Computed values

We ran r2SCAN ΔSCF on r2SCAN+rVV10 geometries on a surface Ti atom (bonded to 3 O, and to 2 O of the adsorbate; 0.8 Å above the adsorbate-free surface's top heavy atom) beside intact adsorbed O2 on TiN(111) with a mixed O/OH termination (O:OH = 2:1) filling all sites of the next N layer (at a coverage of 1.08/nm²) (remark: its lab check passed, but had no case like this; an idealized termination; at best metastable, as a reacted form is lower; a bond of the surface opens) and found that its Ti 2p3/2 binding energy shift relative to the substrate peak is 1.35 eV, its initial-state component of the Ti 2p3/2 binding energy shift with respect to the substrate line is 0.59 eV and its final-state contribution to the Ti 2p3/2 core-level shift relative to the substrate peak is 0.76 eV.
We ran r2SCAN ΔSCF on r2SCAN+rVV10 geometries on a surface Ti atom (bonded to 8 Si, and to C of the adsorbate; level with the adsorbate-free surface's top heavy atom) beside reacted octafluorocyclobutane (split into F (on Ti), C4F5 (on Ti) and 2 × F (on Si and Ti)) on clean C54-TiSi$_2$(001) (at a coverage of 0.64/nm²) (remark: its lab check passed, but had no case like this; the thin slab distorts; the surface is metastable, as it has a lower form; other products may be lower) and found that its Ti 2p3/2 binding energy shift relative to the substrate peak is 0.57 eV, its initial-state component of the Ti 2p3/2 binding energy shift with respect to the substrate line is 0.79 eV and its final-state contribution to the Ti 2p3/2 core-level shift relative to the substrate peak is -0.22 eV.